DFT results

According to PBEsol ΔSCF on r2SCAN+rVV10 geometries, a Si atom (in C3H9O2Si; bonded to 2 O and C, and to O of the surface) of the adsorbed product of the step O-H* + SiMe(OMe)3 → O-SiMe(OMe)2* + MeOH on α-cristobalite SiO2(101) with 4.9 single silanols per nm² (coverage 0.61 per nm²) (remark: not checked against measurements; the product may have lower forms) has a core-level Si 2p3/2 binding-energy shift (relative to Si bonded to 3 O and C in gaseous SiMe(OMe)3) of 0.80 eV. According to PBEsol ΔSCF on r2SCAN+rVV10 geometries, a Si atom (in H6NSi3; bonded to 2 H and N, and to N of the surface; Si-N 1.76 Å, Si-surface N 1.78 Å; one of 2 alike) of reacted trisilylamine (split into H6NSi3 (on N and Si) and 3 × H (on Si)) on bare (0001)-oriented β-Si3N4 surface (θ = 0.67 nm⁻²) (remark: not checked against measurements; the surface is metastable, as it has a lower form; other products may be lower) has a Si 2p3/2 core-level shift with respect to gaseous SiH3(NSi2H6) (its Si bound to 3 H and N) of 0.22 eV.